According to mBEEF, FePb2C6P6 (#147) has an electron effective mass of 0.43 m_e.
According to r2SCAN, AuAlGeSe4 (#82) (on the lattice of AuAlSiSe4) has an electron effective mass of 0.16 m_e.
According to rev-vdW-DF2, Sn2Zn2SeTe3 (#156) has an electron effective mass of 0.46 m_e.
According to r2SCAN, BaAs2O6 (#15) has an electron effective mass of 0.50 m_e.